Calculated properties

formula & symmetry & method & bulk modulus B [GPa] \\
\hline
La4PdCu2Si3HCl & R3m & r²SCAN & 69 \\
monoclinic CoPtGe$_2$ & P2$_1$/m & r²SCAN & 170 \\
Zr2MoAl3 & P63/mmc & r²SCAN & 133 \\
orthorhombic Ca$_6$MgRh$_2$ & Immm & r²SCAN+rVV10 & 34 \\
tetragonal HfSiS & P4/nmm & r²SCAN & 140 \\
cubic Ti$_8$CN$_7$ & Fm$\bar{3}$m & r²SCAN & 293 \\
monoclinic RhPdAuIn2 & P2/m & r²SCAN+rVV10 & 156 \\
trigonal Al$_2$SbTe & P$\bar{3}$m1 & r²SCAN+rVV10 & 32 \\
tetragonal Nb$_7$S$_2$ & I4/mmm & r²SCAN+D4 & 109 \\
tetragonal Cs$_2$Li$_4$SrGe$_{16}$Si$_8$P$_{24}$ & P4/m & r²SCAN+rVV10 & 32 \\
tetragonal K$_5$LaBi$_4$Te$_{10}$ & I4$_1$/a & r²SCAN+rVV10 & 32 \\
tetragonal trilead tetraoxide & P$\bar{4}$2$_1$c & r²SCAN & 34 \\
hexagonal BaHf$_2$N$_3$ & P6$_3$/mmc & r²SCAN & 182 \\
orthorhombic sodium metatantalate & Pnma & r²SCAN & 134 \\
monoclinic Pb$_3$ZrTi$_2$O$_{12}$ & P2/c & r²SCAN+rVV10 & 154 \\
tetragonal In$_4$AsP$_3$ & I$\bar{4}$2m & r²SCAN+rVV10 & 68 \\
trigonal HfAl$_4$Si$_2$C$_6$ & P$\bar{3}$m1 & r²SCAN & 194 \\
triclinic CuNiVO$_4$ & P$\bar{1}$ & r²SCAN+U & 46 \\
tetragonal TiMnCo$_2$Sb$_2$ & I$\bar{4}$2d & r²SCAN & 128 \\
hexagonal Sb$_2$Te & P$\bar{3}$m1 & r²SCAN+D4 & 33 \\
hexagonal RbTaW$_2$Se$_6$ & P6$_3$/mcm & r²SCAN+rVV10 & 41 \\
TlBa2AgTe3 & Cmce & r²SCAN+rVV10 & 33 \\
tetragonal CsAg$_2$Cd$_4$ & I4/mcm & r²SCAN+rVV10 & 45 \\
monoclinic Nb$_5$Ni$_6$Sn$_6$ & Cm & r²SCAN & 141 \\